First-principles data

[RPBE on r2SCAN geometries] TaSi2 (P6222), Ni dissolved, chemical-potential range limited by precipitation of the pure elements or by vacancies forming spontaneously, without other compounds as competing phases (remark: the same calculation in r2SCAN missed its lab check): Q (V_Si mechanism, equilibrium, Ta-rich, from the most stable site) = 2.27 eV, activation energy for Si-vacancy-mediated diffusion at equilibrium under Si-rich conditions, referenced to the most stable site = 2.94 eV
[RPBE on r2SCAN geometries] NiSi (Pnma), Co dissolved, chemical-potential range limited by precipitation of the pure elements or by vacancies forming spontaneously, without other compounds as competing phases (remark: the same calculation in r2SCAN missed its lab check; this route is in doubt): Q (V_Si mechanism, equilibrium, Ni-rich, from the most stable site) = 2.38 eV, activation energy for Si-vacancy-mediated diffusion at equilibrium under Si-rich conditions, referenced to the most stable site = 5.16 eV